Simulation summary

crystal	symmetry	case	method	result
Y<sub>2</sub>CrAgC	P4/mmm, No. 123	substitutional Lu on the Y site (Lu<sub>Y</sub>), 1 in 12	PBEsol	N(E) within ~0.4 eV of E<sub>F</sub> 0.581 states/eV per atom; degree of spin polarisation around E<sub>F</sub> -16.06 %; total spin magnetic moment of the cell 13.74 Bohr magnetons; maximum local spin moment 1.946 Bohr magnetons
BaMg<sub>2</sub>AuZn	I4mm, No. 107	neutral Ba-on-Mg antisite (Ba<sub>Mg</sub>), 25-atom cell	r2SCAN	N(E) within ~0.4 eV of E<sub>F</sub> 0.622 states/eV per atom
Mg<sub>3</sub>Y<sub>3</sub>CuGe<sub>2</sub>	P-62m, No. 189	neutral H at an interstitial site (H<sub>i</sub>), 27-atom cell	rev-vdW-DF2	N(E) within ~0.4 eV of E<sub>F</sub> 0.421 states/eV per atom
TaRh<sub>6</sub>Pt<sub>5</sub>	Cmmm, No. 65	substitutional Ag on the Pt site (Ag<sub>Pt</sub>) (site 2 of 3), 1 in 15	r2SCAN	N(E) within ~0.4 eV of E<sub>F</sub> 1.082 states/eV per atom
Sr<sub>2</sub>Cu<sub>4</sub>GeP<sub>3</sub>	P-4m2, No. 115	neutral Sr vacancy (V<sub>Sr</sub>), 40-atom cell	r²SCAN+SOC	N(E) within ~0.4 eV of E<sub>F</sub> 0.335 states/eV per atom
A15 Mo<sub>3</sub>Ge	Pm-3n, No. 223	-	optB88-vdW	N(E) within ~0.4 eV of E<sub>F</sub> 0.517 states/eV per atom
La2Co2Si	R-3m	Al substituting for Co, 1 in 14	LDA	N(E) within ~0.4 eV of E<sub>F</sub> 1.062 states/eV per atom
Sr<sub>4</sub>AlGaTe<sub>8</sub>	Pm, No. 6	-	PBEsol	N(E) within ~0.4 eV of E<sub>F</sub> 0.081 states/eV per atom; ΔE<sub>mix</sub> vs. P21/m Sr<sub>2</sub>GaTe<sub>4</sub> and P21/m Sr<sub>2</sub>AlTe<sub>4</sub> 0.273 meV atom⁻¹
Mg<sub>2</sub>La<sub>3</sub>Al<sub>7</sub>	R-3m, No. 166	-	r2SCAN	N(E) within ~0.4 eV of E<sub>F</sub> 0.408 states/eV per atom
Sr<sub>2</sub>Au<sub>3</sub>Ga	Pmm2, No. 25	-	r²SCAN+SOC	N(E) within ~0.4 eV of E<sub>F</sub> 0.495 states/eV per atom
HfNi<sub>2</sub>Si<sub>2</sub>	I4/mmm, No. 139	substitutional La on the Hf site (La<sub>Hf</sub>), 1 in 5	LDA	N(E) within ~0.4 eV of E<sub>F</sub> 0.577 states/eV per atom
Ag5CuAl4	Pm	Au substituting for Ag (site 4 of 5), 1 in 20	PBEsol	N(E) within ~0.4 eV of E<sub>F</sub> 0.264 states/eV per atom